Simulation summary

Q: What does DFT-PBEsol give for HfZrTa4Mo2C6 (space group #6) ((010) biaxial strain, ε = -1.5%)?
A: The DOS near EF (about ±0.4 eV) is 0.320 states/eV per atom, the strain energy is 9.783 meV per atom and the mean in-plane normal stress in the tension-positive convention is -8.554 GPa.

Q: What does DFT-PBEsol give for Ir2NiCuAl2 (space group P4mm) (-3.6% uniaxial strain along [110], other dimensions held)?
A: The DOS near EF (about ±0.4 eV) is 0.529 states/eV per atom, the strain energy is 22.60 meV per atom and the σ (uniaxial, tension positive) is -16.02 GPa.

Task: estimate the DFT (LDA) result for In4HgSe3 (space group #13).
Answer: DOS near EF (about ±0.4 eV) 0.309 states/eV per atom

Task: estimate the DFT-PBEsol result for ScIn2Se4 (space group #74) (keeping the ScIn2S4 lattice).
Answer: DOS near EF (about ±0.4 eV) 0.354 states/eV per atom

Q: What does DFT (LDA) give for Ti5Co2 (space group #15) (pressurized to 15 GPa) (remark: doubtful: the average over energy may be far from the value at the Fermi level itself, and can even change the other way)?
A: The DOS near EF (about ±0.4 eV) is 1.081 states/eV per atom.

Task: estimate the DFT-PBEsol result for SrIr2In9 (space group #191) ((11-20) biaxial strain, ε = -2.4%).
Answer: DOS near EF (about ±0.4 eV) 0.318 states/eV per atom, strain energy 8.513 meV per atom and mean in-plane normal stress in the tension-positive convention -2.267 GPa

Q: What does MS-PBEl give for Pd3Pt3Ge8 (space group #10)?
A: The DOS near EF (about ±0.4 eV) is 0.346 states/eV per atom.

Task: estimate the AM05 result for MoWSi4 (space group #129).
Answer: DOS near EF (about ±0.4 eV) 0.112 states/eV per atom